Simulation summary

When a monoclinic B1 Ba1 F5(111) slab (P21/m) is calculated with DFT (r2SCAN), the surface energy is 0.29 J/m². When a cubic Ba2 O6 Pa1 Y1(110) slab (Fm-3m) is calculated with DFT (r2SCAN), the surface energy is 1.00 J/m². When a tetragonal O4 Th1 Ti1(100) slab (I41/amd) is calculated with DFT (r2SCAN), the surface energy is 0.77 J/m². When an ω-RuCu2Al7(112) slab is calculated with DFT (r2SCAN), the surface energy is 1.44 J/m². When a M-terbium tantalate(010) slab is calculated with DFT (r2SCAN), the surface energy is 0.83 J/m². We ran DFT (r2SCAN) on an orthorhombic Co2 Mg1 Ni2 Y1(103) slab (Imm2) and found that its surface energy is 1.75 J/m². When an orthorhombic Cu4 Pr3 Si4(411) slab (Immm) is calculated with DFT (r2SCAN), the surface energy is 1.24 J/m². When a tetragonal calcium lanthanum sulfide(100) slab (I-42d) is calculated with r²SCAN+rVV10, the surface energy is 0.85 J/m². When the (100) surface of KBaPSe4 (Pnma) is calculated with r²SCAN+rVV10, the surface energy is 0.31 J/m². When a trigonal Cd2 Na7(10-12) slab (P-3m1) is calculated with r²SCAN+rVV10, the surface energy is 0.34 J/m². We ran DFT (r2SCAN) on an orthorhombic Sr2 Zn7(203) slab (Cmcm) (remark: perhaps lowered by a distortion) and found that its surface energy is 0.65 J/m². We ran DFT (r2SCAN) on the (110) surface of Mg3CdS4 (P-43m) and found that its surface energy is 0.63 J/m². We ran r²SCAN+rVV10 on an orthorhombic Pd1 Sb1 Sn1 Sr1(001) slab (Cmcm) and found that its surface energy is 0.77 J/m². When an orthorhombic Ni1 Ti2 Zr1(110) slab (Cmcm) (without spin polarization) is calculated with DFT (r2SCAN), the surface energy is 2.27 J/m². When a tetragonal Ba3 Nb2 O7(001) slab (I4/mmm) is calculated with DFT (r2SCAN), the surface energy is 0.51 J/m². We ran DFT (r2SCAN) on a cubic cobalt antimony sulfide(110) slab (P213) (without spin polarization) (remark: may be polar) and found that its surface energy is 1.19 J/m². When a rhombohedral Co8 Ta1 Ti3(11-26) slab (R3m) is calculated with DFT (r2SCAN), the surface energy is 2.58 J/m². When the (112) surface of BaZn2O3 (Immm) is calculated with DFT (r2SCAN), the surface energy is 0.93 J/m². When the (101) surface of AgZn2AlSe4 (I-42m) is calculated with r²SCAN+rVV10, the surface energy is 0.59 J/m². When an orthorhombic Gd1 Pd1(101) slab (Cmcm) is calculated with DFT (r2SCAN), the surface energy is 1.07 J/m². We ran DFT (r2SCAN) on an orthorhombic La2 Mg1 O4(001) slab (Cmce) and found that its surface energy is 1.11 J/m². When a trigonal magnesium orthogermanate(11-20) slab (P-3m1) is calculated with DFT (r2SCAN), the surface energy is 1.38 J/m². When a tetragonal Be4 Co1(121) slab (I4/m) (without spin polarization) is calculated with DFT (r2SCAN), the surface energy is 2.49 J/m². We ran DFT (r2SCAN) on an alpha-rubidium azide(001) slab and found that its surface energy is 0.27 J/m².